Calculated properties

compound & symmetry & case & method & result & experiment \\
\hline
CaSc2S4 & Pnma & - & r2SCAN & rms displacement at 298 K (S, a) 0.091 Å; rms displacement at 298 K (S, b) 0.081 Å; rms displacement at 298 K (S, c) 0.086 Å & - \\
BiGaSeO$_{6}$ & P-31c & at 600 K & r2SCAN & lattice thermal conductivity (a) 3.0 W/(m K); lattice thermal conductivity (b) 3.0 W/(m K); lattice thermal conductivity (c) 2.4 W/(m K) & - \\
Ca$_{2}$BeSi$_{2}$O$_{7}$ & P-42$_{1}$m & - & r2SCAN & strongest infrared line 456 cm-1; strongest infrared line's intensity 1288 km/mol; total infrared intensity 8284 km/mol; highest polar longitudinal frequency 1107 cm-1 & - \\
SrVHTeO$_{6}$ & P2$_{1}$/c & at 300 K & r2SCAN & lattice thermal conductivity (a) 1.2 W/(m K); lattice thermal conductivity (b) 2.4 W/(m K); lattice thermal conductivity (c) 1.1 W/(m K) & - \\
Y$_{3}$AlC$_{3}$ & Pmma & - & HSE06 + spin-orbit coupling & undoped Seebeck coefficient (300 K) 0 μV/K; undoped Seebeck coefficient (600 K) -1 μV/K; undoped Seebeck coefficient (900 K) -3 μV/K & - \\
orthorhombic Ga2Se3 & Imm2 & at 300 K & r2SCAN+rVV10 & lattice thermal conductivity 7.2 W/(m K); isotopically pure lattice thermal conductivity 7.4 W/(m K); lattice thermal conductivity in 100 nm grains 4.6 W/(m K); lattice thermal diffusivity 4.6 mm²/s; isochoric heat capacity 1.58 MJ/(m³ K); heat capacity weighted anharmonic linewidth percent of frequency 1.0 & Ga2Se3 (sphalerite, F-43m): thermal conductivity 0.51 W/(m K) (300 K, lattice part) \\
cubic silicon nitride & - & electrons in the conduction band & HSE06 + spin-orbit coupling & highest power factor over relaxation time (300 K) 7.8 ×10¹⁰ W/(m K² s); highest power factor over relaxation time (600 K) 22 ×10¹⁰ W/(m K² s); highest power factor over relaxation time (900 K) 40 ×10¹⁰ W/(m K² s) & - \\
thallium pyrovanadate (Tl$_{4}$V$_{2}$O$_{7}$) & P-3m1 & p-type carriers & HSE06 + spin-orbit coupling & highest power factor over relaxation time (300 K) 3.4 ×10¹⁰ W/(m K² s); highest power factor over relaxation time (600 K) 9.8 ×10¹⁰ W/(m K² s); highest power factor over relaxation time (900 K) 18 ×10¹⁰ W/(m K² s) & - \\
SrCa4S5 & C2/m & at 600 K & r2SCAN & cubic forces at classical thermal displacements percent of harmonic 24; four phonon percent of heat carrying phonons scattering 17; tunnelling percent of conductivity 8 & - \\
HfOs & Pm-3m & p-type carriers & HSE06 + spin-orbit coupling & Seebeck coefficient at 600 K (doping 1e+18 per cm³) 12 μV/K; Seebeck coefficient at 600 K (doping 1e+19 per cm³) 12 μV/K; Seebeck coefficient at 600 K (doping 1e+20 per cm³) 12 μV/K; Seebeck coefficient at 600 K (doping 1e+21 per cm³) 15 μV/K & - \\
MnInAlTe4 & I-4 & - & r2SCAN+rVV10 and PBEsol+U & largest shear thickness coupling k2 0.5 %; largest clamped film e31f 0.12 C/m²; largest harvesting figure 0.14 GPa & - \\
ZnNi$_{4}$O$_{5}$ & C2/m & - & r2SCAN+U and HSE06 & static dielectric constant 13.4 & - \\